Computed values

transition-state theory on optB88-vdW//r²SCAN+rVV10 gives (cyclopentadienyl)tris(dimethylamido)hafnium adsorbed on a full inhibitor layer of butylphosphonic acid (bound by BuPO3H2 + OH* → PC4H10O3* + H2O; 3.4 per nm²) on a-SiO2 (4.1 OH/nm²) (1.45 nm² cell, gas at 10 Pa) (remark: not checked against measurements; one patch of a glass that a learned potential made; the slab has a lower form; with estimated vibrations) a log10 θ_mol,eq (fractional, non-reactive) at 250 °C of -6.3.

transition-state theory on ωB97M-V//r²SCAN+rVV10 predicts that HfCl4 adsorbed on a full inhibitor layer of trimethoxy(phenyl)silane (bound by SiPh(OMe)3 + H* → SiC8H11O2* + CH4O; 2.5 per nm²) on a-HfO2 (6.7 OH/nm²) (1.19 nm² cell, gas at 10 Pa) (remark: not checked against measurements; one patch of a glass that a learned potential made; with estimated vibrations) has a log10 θ_mol,eq (fractional, non-reactive) at 250 °C of -3.7.

transition-state theory on rev-vdW-DF2//r²SCAN+rVV10 gives GaCl3 adsorbed on a full inhibitor layer of (dimethylamino)trimethylsilane (bound by SiMe3(NMe2) + H* → SiC3H9* + C2H7N; 2.7 per nm²) on amorphous Al2O3 with 7.2 OH per nm² (1.11 nm² cell, gas at 10 Pa) (remark: not checked against measurements; one patch of a glass that a learned potential made; the slab has a lower form; with estimated vibrations) a log10 θ_mol,eq (fractional, non-reactive) at 250 °C of -3.4.

transition-state theory on rev-vdW-DF2//r²SCAN+rVV10 gives WOCl4 adsorbed on a full inhibitor layer of butanethiol (bound by BuSH → C4H9* + S* + ½ H2; 2.7 per nm²), less one molecule per cell, on pristine W(110) (1.48 nm² cell, gas at 10 Pa) (remark: not checked against measurements; with estimated vibrations) a log10 θ_mol,eq (fractional, non-reactive) at 400 °C of 0.0.